[HSE06 (partly with r2SCAN force constants) + T-matrix and Boltzmann transport] 3C-SiC (F-43m), B on Si's site, charge -1, no free-carrier scattering, 1e20 defects/cm³ (remark: the same calculation in r2SCAN missed its lab check on dopants that give free carriers; the defect's scattering is probably a little low): lattice thermal conductivity (T = 300 K, boundary mean free path Λb = 20 nm) = 35.0 W m-1 K-1, lattice thermal conductivity (T = 300 K, boundary mean free path Λb = 100 nm) = 97.6 W m-1 K-1, lattice thermal conductivity (T = 300 K, boundary mean free path Λb = 1000 nm) = 231 W m-1 K-1
[r2SCAN + T-matrix and Boltzmann transport] carbon (Fd-3m, cubic), substitutional Ti, 1 × 10²⁰ neutral defects per cubic centimeter (remark: this method missed its lab check): lattice thermal conductivity κL at room temperature in the mass-only approximation for defect scattering = 729 W m-1 K-1, phonon thermal conductivity at room temperature with defect-induced force-constant changes but no mass difference = 795 W m-1 K-1
[PBEsol (partly with r2SCAN force constants) + T-matrix and Boltzmann transport] aluminum nitride, Sc-for-Al substitution, neutral charge state, isotropic average (remark: the same calculation in r2SCAN missed its lab check): lattice thermal conductivity at room temperature for a defect concentration of 1 × 10¹⁷ cm⁻³ = 312 W m-1 K-1, κL at room temperature with 1 × 10¹⁸ defects/cm³ = 309 W m-1 K-1, 300 K lattice thermal conductivity at a defect density of 1E19 cm-3 = 281 W m-1 K-1, κph (T = 300 K, N_def = 1 × 10²⁰ cm⁻³) = 185 W m-1 K-1, phononic thermal conductivity at room temperature with 1 × 10²¹ defects per cubic centimetre = 77.4 W m-1 K-1
[r2SCAN + T-matrix and Boltzmann transport] germanium, Cu in an interstitial position, defects of charge +1 at 1 × 10²⁰ cm⁻³, no scattering by free electrons or holes (remark: this method missed its lab check on dopants that give free carriers; rough, as an atom is too loosely held to be harmonic): lattice thermal conductivity (T = 300 K, boundary mean free path Λb = 20 nm) = 7.14 W m-1 K-1, lattice thermal conductivity (T = 300 K, boundary mean free path Λb = 100 nm) = 14.4 W m-1 K-1, lattice thermal conductivity (T = 300 K, boundary mean free path Λb = 1000 nm) = 25.4 W m-1 K-1
[HSE06 (partly with r2SCAN force constants) + T-matrix and Boltzmann transport] gallium arsenide, Bi-for-Ga substitution, 1 × 10²⁰ neutral defects per cubic centimeter (remark: the same calculation in r2SCAN missed its lab check; from a small supercell, whose images affect the defect strongly): lattice thermal conductivity (T = 300 K, boundary mean free path Λb = 20 nm) = 5.55 W m-1 K-1, lattice thermal conductivity (T = 300 K, boundary mean free path Λb = 100 nm) = 9.91 W m-1 K-1, lattice thermal conductivity (T = 300 K, boundary mean free path Λb = 1000 nm) = 14.4 W m-1 K-1
[r2SCAN + T-matrix and Boltzmann transport] magnesium oxide, Br-for-O substitution, defects of charge +1 at 1 × 10²⁰ cm⁻³, no scattering by free electrons or holes (remark: this method missed its lab check on dopants that give free carriers; the defect's scattering is probably a little low): lattice thermal conductivity (T = 300 K, boundary mean free path Λb = 20 nm) = 15.1 W m-1 K-1, lattice thermal conductivity (T = 300 K, boundary mean free path Λb = 100 nm) = 22.6 W m-1 K-1, lattice thermal conductivity (T = 300 K, boundary mean free path Λb = 1000 nm) = 30.1 W m-1 K-1
[HSE06 (partly with r2SCAN force constants) + T-matrix and Boltzmann transport] rutile SnO2 (P42/mnm), Mo on Sn's site, charge +2, no free-carrier scattering, 1e20 defects/cm³ (remark: the same calculation in r2SCAN missed its lab check on dopants that give free carriers; the defect's scattering is probably a little low; the change in the bonds probably reaches beyond the atoms calculated): κ_lat perpendicular to c at room temperature = 28.6 W m-1 K-1, phonon thermal conductivity parallel to the c-axis at room temperature = 41.9 W m-1 K-1
[HSE06 (partly with r2SCAN force constants) + T-matrix and Boltzmann transport] c-boron phosphide, Ta-for-B substitution, charge-neutral, N↑ − N↓ = 2 (remark: the same calculation in r2SCAN missed its lab check; leaves out scattering by the defect's spin or reorientation; from a small supercell, whose images affect the defect strongly): lattice thermal conductivity at room temperature for a defect concentration of 1 × 10¹⁷ cm⁻³ = 528 W m-1 K-1, κL at room temperature with 1 × 10¹⁸ defects/cm³ = 486 W m-1 K-1, 300 K lattice thermal conductivity at a defect density of 1E19 cm-3 = 322 W m-1 K-1, κph (T = 300 K, N_def = 1 × 10²⁰ cm⁻³) = 110 W m-1 K-1
[r2SCAN + T-matrix and Boltzmann transport] indium gallium zinc oxide (R3m, rhombohedral), P-for-O substitution, ordered structure, O site coordinated by 3 Ga and 1 Zn, -1 charge state, electron-phonon scattering neglected, defect concentration 1×10²⁰ cm⁻³ (remark: this method missed its lab check on dopants that give free carriers; the defect's scattering is probably a little low; the real, disordered material conducts heat much less well): κ_lat perpendicular to c at room temperature = 18.2 W m-1 K-1, phonon thermal conductivity parallel to the c-axis at room temperature = 15.0 W m-1 K-1
[HSE06 (partly with r2SCAN force constants) + T-matrix and Boltzmann transport] c-boron nitride, H-for-N substitution, 1E20 defects/cm3 of charge -2, H shifted off its lattice site (interstitial-like, adjacent vacancy), phonon scattering by carriers not included (remark: the same calculation in r2SCAN missed its lab check on dopants that give free carriers; from a small supercell, whose images affect the defect strongly): lattice thermal conductivity κL at room temperature in the mass-only approximation for defect scattering = 790 W m-1 K-1
[HSE06 (partly with r2SCAN force constants) + T-matrix and Boltzmann transport] alpha-gallium oxide (R-3c, rhombohedral), Ta-for-Ga substitution, +2 charge state, 1 × 10²⁰ defects per cm³, excluding scattering by free carriers, isotropic average (remark: the same calculation in r2SCAN missed its lab check on dopants that give free carriers; the defect's scattering is probably a little low): lattice thermal conductivity (T = 300 K, boundary mean free path Λb = 20 nm) = 5.01 W m-1 K-1, lattice thermal conductivity (T = 300 K, boundary mean free path Λb = 100 nm) = 7.19 W m-1 K-1, lattice thermal conductivity (T = 300 K, boundary mean free path Λb = 1000 nm) = 10.2 W m-1 K-1
[PBEsol (partly with r2SCAN force constants) + T-matrix and Boltzmann transport] diamond cubic Si (Fd-3m), Ga on Si's site, charge -1, no free-carrier scattering, 1e20 defects/cm³ (remark: the same calculation in r2SCAN missed its lab check on dopants that give free carriers): lattice thermal conductivity (T = 300 K, boundary mean free path Λb = 20 nm) = 12.3 W m-1 K-1, lattice thermal conductivity (T = 300 K, boundary mean free path Λb = 100 nm) = 23.8 W m-1 K-1, lattice thermal conductivity (T = 300 K, boundary mean free path Λb = 1000 nm) = 40.5 W m-1 K-1
[HSE06 (partly with r2SCAN force constants) + T-matrix and Boltzmann transport] indium phosphide, Cd-for-In substitution, defects of charge -1, ignoring scattering from mobile carriers (remark: the same calculation in r2SCAN missed its lab check on dopants that give free carriers; the defect's scattering is probably a little low): lattice thermal conductivity at room temperature for a defect concentration of 1 × 10¹⁷ cm⁻³ = 71.7 W m-1 K-1, κL at room temperature with 1 × 10¹⁸ defects/cm³ = 71.3 W m-1 K-1, 300 K lattice thermal conductivity at a defect density of 1E19 cm-3 = 67.7 W m-1 K-1, κph (T = 300 K, N_def = 1 × 10²⁰ cm⁻³) = 50.1 W m-1 K-1, phononic thermal conductivity at room temperature with 1 × 10²¹ defects per cubic centimetre = 25.9 W m-1 K-1
[HSE06 (partly with r2SCAN force constants) + T-matrix and Boltzmann transport] bromellite (beryllium oxide), Mg-for-Be substitution, neutral charge state, isotropic average (remark: the same calculation in r2SCAN missed its lab check): lattice thermal conductivity at room temperature for a defect concentration of 1 × 10¹⁷ cm⁻³ = 382 W m-1 K-1, κL at room temperature with 1 × 10¹⁸ defects/cm³ = 378 W m-1 K-1, 300 K lattice thermal conductivity at a defect density of 1E19 cm-3 = 345 W m-1 K-1, κph (T = 300 K, N_def = 1 × 10²⁰ cm⁻³) = 211 W m-1 K-1, phononic thermal conductivity at room temperature with 1 × 10²¹ defects per cubic centimetre = 75.0 W m-1 K-1
[r2SCAN + T-matrix and Boltzmann transport] sapphire (alumina), Ge-for-Al substitution, q = -3, Ge relaxed off-site, no electron–phonon scattering, defect density 1e20 cm⁻³, isotropic average (remark: this method missed its lab check on dopants that give free carriers; the defect's scattering is probably a little low; may not be converged in the phonon mesh): phonon thermal conductivity at room temperature with defect-induced force-constant changes but no mass difference = 23.9 W m-1 K-1
[r2SCAN + T-matrix and Boltzmann transport] AlSb (F-43m), Te on Sb's site, charge +1, no free-carrier scattering (remark: this method missed its lab check on dopants that give free carriers; the defect's scattering is probably a little low): lattice thermal conductivity at room temperature for a defect concentration of 1 × 10¹⁷ cm⁻³ = 62.8 W m-1 K-1, κL at room temperature with 1 × 10¹⁸ defects/cm³ = 62.7 W m-1 K-1, 300 K lattice thermal conductivity at a defect density of 1E19 cm-3 = 61.6 W m-1 K-1, κph (T = 300 K, N_def = 1 × 10²⁰ cm⁻³) = 54.0 W m-1 K-1, phononic thermal conductivity at room temperature with 1 × 10²¹ defects per cubic centimetre = 32.8 W m-1 K-1